Calculated properties

amorphous oxide with a metal composition of In:Ga:Zn = 10:1:1, O atom (of a hydroxyl; neighbours In at 2.14 Å (which has 6 O), In at 2.25 Å (6 O), In at 2.30 Å (6 O); H at 0.989 Å; 0.99 Å from the defect) at interstitial H (charge +1; as a hydroxyl; nearest metals In at 2.4 Å, In at 2.6 Å, In at 2.7 Å, In at 2.8 Å and In at 3.1 Å) by r2SCAN with a full core hole (remark: such values missed their lab check; a learned potential made the glass) => O K-edge NEXAFS onset shift referenced to the same atom without the defect 2.25 eV, O K-edge XAS centroid shift vs. the same atom in the defect-free structure 1.27 eV
Ti<sub>2</sub>AlC in P6<sub>3</sub>/mmc, Sn substituting for Al (SnAl) by RPBE on r2SCAN geometries (remark: not checked against measurements) => solution energy of Sn relative to bulk Sn and bulk Al -0.44 eV
bare Au(111) surface, etch step HCl(g) → Cl (on 3 Au) + H (on 1 Au) (HCl breaking its H-Cl bond), 1.16 nm² surface cell by transition-state theory on rev-vdW-DF2//r2SCAN+rVV10 (remark: not checked against measurements) => log10 of the rate of passing over the activation barrier in s⁻¹ per available site, gas reactant at 1 Torr, 25 °C -3.6, log10 of the rate of passing over the activation barrier in s⁻¹ per available site, gas reactant at 1 Torr, 250 °C -0.6, log10 of the rate of passing over the activation barrier in s⁻¹ per available site, gas reactant at 1 Torr, 600 °C 1.1, log10 of the rate coefficient in s⁻¹ for crossing the activation barrier from the adsorbed state, 25 °C 2.3, log10 of the rate coefficient in s⁻¹ for crossing the activation barrier from the adsorbed state, 250 °C 6.4
sixth transition state in the aqueous oxidation of the In-P bond of In(OH)2(H2O)-PH2 (a cluster model of InP) by H2O2, 2 further explicit waters, etchant at 1 mol/L, multistep oxidation; at this point: In-P breaks and H transfer by ωB97M-V/SMD//B3LYP-D4 => bond order (Wiberg) of the In–P linkage to the departing fragment 0.16, IAO net charge q(In) of the central atom 1.59 e, IAO atomic charge on the departing P atom 0.58 e
bare (100) face of MgO, F atom (in C4F5; bonded to C; F-C 1.31 Å; one of 2 alike) of reacted hexafluorobutadiene (split into C4F5 (on Mg and O) and F (on Mg)), adsorbed at an areal density of 0.71/nm² by PBEsol ΔSCF on r2SCAN+rVV10 geometries (remark: its lab check passed, but had no case like this; other products may be lower) => E<sub>B</sub>(F 1s) (adsorbate-free surface E<sub>vac</sub> = 0, calibrated to one experimental line) 693.12 eV
amorphous oxide with a metal composition of In:Ga:Zn = 1:2:1, O atom (bonded to 1 In, 2 Ga and 1 Zn; 3.28 Å from the defect) at an O vacancy (charge 0; the missing O was bonded to 2 In, 1 Ga and 1 Zn; nearest metals Zn at 1.7 Å, In at 2.1 Å, In at 2.1 Å, Ga at 2.5 Å and In at 3.3 Å) by r²SCAN (remark: such values missed their lab check; a learned potential made the glass) => C_Q(¹⁷O) -2.15 MHz, asymmetry parameter η of the electric field gradient tensor 0.68
amorphous form of InGaZnO<sub>4</sub>, O atom (bonded to 1 In, 1 Ga and 1 Zn; 3.70 Å from the defect) at interstitial H (charge +1; as a hydroxyl; nearest metals Zn at 2.6 Å, In at 2.6 Å, Ga at 2.6 Å, In at 2.7 Å and Zn at 2.8 Å) by LAK on r2SCAN geometries (remark: such values missed their lab check; a learned potential made the glass; includes a lasting rearrangement of the glass) => C_Q(¹⁷O) 4.38 MHz
ZrSiO4 in I41/amd, Al on Si's site next to interstitial H, charge -1, spin 1/2, about C1 symmetry, nucleus: O with 1 Si at 1.61 Å and 2 Zr at 2.17 to 2.19 Å, 2.17 Å from the atom with the most spin by DD-PBE0 on HSE06 geometries (remark: this charge is never the stable one) => isotropic hyperfine interaction with the oxygen-17 nucleus 4.89 MHz, ¹⁷O anisotropic hfi parameter (A∥ − a)/2 -2.15 MHz, net unpaired spin inside the atomic Voronoi polyhedron 0.043 electrons